DFT results

1. clean Cu(111), ordered monolayer of the phosphonic acid C6H7O3P (R-PO(OH)2 → RPO3H* + ½ H2, R = phenyl), 5.21 molecules per nm², 2 per cell: BEEF-vdW on rev-vdW-DF2 geometries (remark: not checked against measurements) SAM formation energy per molecule vs the unfunctionalized surface and gas-phase precursor (negative if exothermic) -0.39 eV, WF of the uncoated surface 4.99 eV
2. bare m-HfO2(-111) surface, ordered monolayer of the thiol C4H10S (R-SH → RS* + H*, R = butyl, H* on a surface anion), 4.58 molecules per nm², 2 per cell: BEEF-vdW on rev-vdW-DF2 geometries (remark: not checked against measurements; protons moved, so the layer isn't quite the equation's product) SAM formation energy per molecule vs the unfunctionalized surface and gas-phase precursor (negative if exothermic) -0.93 eV